elementary step SiClN(CH3)2* → N(CH3)2* + SiCl* over Mo/Si-terminated MoSi2(110) (tetragonal phase) / harmonic transition-state theory on RPBE//rev-vdW-DF2 / log10 of the forward rate constant in s⁻¹ (200 °C) 4.2 / log10 of the forward rate constant in s⁻¹ (300 °C) 5.8 / log10 of the forward rate constant in s⁻¹ (400 °C) 7.0 / log10 of the backward rate constant in s⁻¹ (300 °C, per site at unit coverages) 5.4
Fe adatom defect in free-standing monolayer MoTe2 (2H phase) / rev-vdW-DF2 (remark: the same atoms are lower as another defect; such values missed their lab check) / transition level above valence band (+1/0) 0.22 eV / transition level below conduction band (+1/0) 0.88 eV / transition level relative to the vacuum level (+1/0) -4.86 eV / transition level above valence band (0/-1) 1.27 eV / transition level below conduction band (0/-1) -0.16 eV / transition level relative to the vacuum level (0/-1) -3.81 eV